Simulation summary

Calculations on I_S in alpha-GeS (on 1 of 16 sublattice sites) with optB88-vdW (remark: doubtful: it includes the strain energy of another functional's geometry) yield a ΔE_sub of 1.28 eV. With GGA-PBE, we obtain for P substituting for Ge in wurtzite SiGe (P63mc) (1 in 24) (remark: doubtful: it includes the strain energy of another functional's geometry) a ΔE_sub of 0.35 eV. With PET-OMat-S+D3(BJ) (machine-learned potential), we obtain for Sr_La in hexagonal La2O3 (No. 164) (on 1 of 12 sublattice sites) a ΔE_sub of 3.16 eV. With PBE+D3(BJ), we obtain for Ta_Mo in 2H-MoS2 (on 1 of 8 sublattice sites) a ΔE_sub of -0.48 eV. Calculations on Ge_Si (next to 2 Co, 2 Ni and 6 Si) in CoNi3Si8 (No. 65) (on 1 of 16 sublattice sites) with PET-OMat-S (machine-learned potential) yield a ΔE_sub of 0.58 eV. With GGA-PBE, we obtain for P_As in zinc-blende AlAs (on 1 of 16 sublattice sites) a ΔE_sub of -0.25 eV. With RPBE, we obtain for Au_Pd in C15 Laves phase BaPd2 (on 1 of 16 sublattice sites) (remark: doubtful: it includes the strain energy of another functional's geometry) a ΔE_sub of 0.00 eV. Calculations on Si substituting for Al in CoCuAl2 (P4/mmm) (1 in 16) with r²SCAN (remark: doubtful: it includes the strain energy of another functional's geometry) yield a ΔE_sub of -0.22 eV. With PET-OMat-S (machine-learned potential), we obtain for Br_Te (site 1 of 3) in a sheet of ordered Sb2S1.5Te1.5 (on 1 of 6 sublattice sites) a ΔE_sub of -0.56 eV. With SevenNet-0 (machine-learned potential), we obtain for Ge_Ga in Ga2Te5 (No. 87) (on 1 of 8 sublattice sites) a ΔE_sub of 0.57 eV. With PW91, we obtain for Pb substituting for As in Au3AsS3 (R3c) (1 in 4) (remark: doubtful: it includes the strain energy of another functional's geometry) a ΔE_sub of -0.06 eV. With MACE-MPA-0 (machine-learned potential), we obtain for Pt substituting for Os in Os (P63/mmc) (1 in 36) a ΔE_sub of 0.30 eV.